Computed values

Compound, System, Functional, Remark, Result
amorphous SiO₂ surface with 1.4 free OH/nm², "etch step (*O)3Si(OH) + HF(g) + HF(g) → (*O)2SiF(OH) + *OH + HF(g) (HF breaking the Si-O back bond, with a second HF as the proton's relay), four-coordinate Si site, Si-O = 1.62/1.63/1.65/1.66 Å in the initial state, 1.66 Å bond dissociates, 1.45 nm² periodic cell", HSE06-D3(BJ)//r2SCAN+rVV10, "not checked against measurements; a lower adsorbed state, with the proton already passed, may exist; one patch of a glass that a learned potential made; one site of one small amorphous model; the surface is metastable, as it has a lower form", total binding energy of the two coadsorbed reactants relative to the free molecules and surface (negative if bound) -1.16 eV
the gas-phase dissociation Mo(OH)3 → Mo(OH)2 + OH, -, PBE0-D3(BJ)//ωB97X-D3(BJ), not checked against measurements, "bond strength (BDE, 0 K) 4.35 eV"